Relaxed structures from a DFT study of the aqueous cleavage of the Si-O bond of Si(OSiH3)3-OH (a cluster model of SiO2) by water (helped by acetic acid); 3 further explicit waters

They can include metastable forms and fragments. Learned potentials proposed many of the starting structures.

The reactants' complex (2 C, 22 H, 10 O and 4 Si atoms, singlet), relaxed in B3LYP-D4 in a continuum of water:
38
pbc="F F F"
Si 0.26 0.052 -3.085
O -0.078 -0.583 -1.601
Si -1.108 -0.646 -0.353
O -1.132 0.784 0.412
Si -1.941 2.057 1.065
O -2.603 -0.983 -0.899
Si -3.986 -0.483 -1.641
O -0.602 -1.827 0.638
O 1.755 -3.173 0.252
C 1.806 2.49 0.308
C 2.264 1.069 0.173
O 2.798 0.788 -0.999
O 2.159 0.223 1.062
O 3.411 -1.715 -1.306
O 0.916 0.572 3.467
O -0.885 -1.443 3.213
H -0.869 -0.237 -4.003
H 0.441 1.518 -2.983
H 1.494 -0.586 -3.591
H -1.78 3.238 0.185
H -3.38 1.723 1.194
H -1.372 2.349 2.401
H -4.078 -1.119 -2.975
H -5.142 -0.888 -0.809
H -3.967 0.993 -1.79
H 1.366 0.53 2.587
H 1.522 -4.042 -0.11
H 0.894 -2.705 0.374
H 2.645 3.17 0.096
H 1.025 2.688 -0.442
H 1.414 2.676 1.314
H 3.046 -0.2 -1.075
H 3.228 -1.943 -2.231
H 2.79 -2.278 -0.769
H -0.274 -0.673 3.367
H 0.48 1.437 3.485
H -1.77 -1.119 3.44
H -0.745 -1.711 1.629

The products' complex (2 C, 22 H, 10 O and 4 Si atoms, singlet), relaxed in B3LYP-D4 in a continuum of water:
38
pbc="F F F"
Si 2.468 -1.082 0.791
O 0.843 -0.858 0.94
Si -0.674 -1.375 0.691
O -0.783 -2.934 1.133
Si -0.769 -4.052 2.344
O -1.697 -0.479 1.561
Si -2.019 0.638 2.727
O 0.568 -1.866 -2.76
O -1.834 1.287 -1.613
C 1.556 2.826 1.518
C 0.879 2.327 0.276
O 1.485 1.853 -0.681
O -0.438 2.425 0.319
O 1.359 0.667 -3.206
O -1.113 -1.22 -0.868
O -1.037 1.612 -4.237
H 3.153 0.001 1.529
H 2.835 -2.395 1.375
H 2.86 -1.057 -0.636
H -1.009 -5.381 1.737
H -1.837 -3.744 3.325
H 0.548 -4.038 3.025
H -0.759 1.203 3.261
H -2.759 -0.036 3.821
H -2.863 1.708 2.152
H 1.318 -2.386 -2.433
H -0.896 2.024 -0.485
H -2.772 1.436 -1.419
H 2.633 2.943 1.348
H 1.393 2.086 2.318
H 1.107 3.774 1.847
H 1.34 1.09 -2.32
H 0.937 -0.957 -2.947
H 0.571 1.037 -3.667
H -1.662 0.336 -1.39
H -0.474 -1.53 -1.585
H -1.039 2.554 -4.462
H -1.417 1.563 -3.328

An intermediate (2 C, 22 H, 10 O and 4 Si atoms, singlet), relaxed in B3LYP-D4 in a continuum of water:
38
pbc="F F F"
Si 2.078 2.992 -0.767
O 0.904 1.912 -1.115
Si 0.648 0.265 -0.725
O 0.457 -0.225 -2.295
Si 0.475 0.611 -3.716
O 2.094 0.066 0.047
Si 3.254 -1.056 0.352
O -0.713 0.555 0.214
O 0.316 -1.636 -0.329
C -1.358 -1.948 4.323
C -0.947 -1.531 2.943
O -1.405 -0.349 2.582
O -0.242 -2.226 2.208
O -3.122 -0.452 -0.798
O -1.491 3.083 0.731
O -1.756 -2.657 -1.639
H 3.395 2.585 -1.323
H 1.696 4.291 -1.378
H 2.232 3.193 0.698
H 0.253 -0.386 -4.791
H 1.78 1.277 -3.945
H -0.611 1.619 -3.768
H 4.483 -0.324 0.741
H 3.53 -1.87 -0.857
H 2.853 -1.951 1.464
H -0.93 1.517 0.341
H -0.422 -2.05 -0.867
H 0.116 -1.849 0.625
H -0.968 -2.945 4.557
H -0.979 -1.214 5.051
H -2.456 -1.943 4.394
H -1.103 -0.081 1.657
H -2.305 -0.04 -0.436
H -3.422 0.155 -1.491
H -1.426 3.674 -0.036
H -0.913 3.489 1.397
H -1.635 -2.656 -2.601
H -2.36 -1.895 -1.45

An intermediate (2 C, 22 H, 10 O and 4 Si atoms, singlet), relaxed in B3LYP-D4 in a continuum of water:
38
pbc="F F F"
Si 1.756 -1.615 2.87
O 1.587 -0.123 2.203
Si 0.757 0.646 0.998
O 0.859 2.202 1.716
Si 1.357 2.732 3.18
O -0.897 0.58 0.982
Si -2.062 1.698 1.308
O 0.631 -1.098 0.123
O 1.53 -1.559 -3.692
C -3.962 -1.219 -1.41
C -2.502 -0.926 -1.58
O -1.609 -1.7 -1.23
O -2.251 0.245 -2.13
O 0.265 0.686 -2.703
O 1.575 1.108 -0.394
O 2.633 -2.086 -1.26
H 2.602 -2.49 2.024
H 0.436 -2.259 3.078
H 2.419 -1.43 4.183
H 0.675 2.023 4.295
H 1.028 4.177 3.275
H 2.825 2.575 3.357
H -2.011 2.141 2.722
H -3.366 1.038 1.061
H -1.939 2.878 0.419
H 1.429 -1.447 -0.384
H 0.859 -2.223 -3.917
H 1.019 -0.762 -3.412
H -4.109 -2.236 -1.029
H -4.485 -1.088 -2.369
H -4.386 -0.491 -0.7
H -0.171 -1.254 -0.44
H -1.261 0.393 -2.291
H 0.341 1.476 -3.259
H 1.885 2.026 -0.345
H 0.789 0.88 -1.88
H 2.308 -1.937 -2.185
H 3.445 -1.561 -1.186
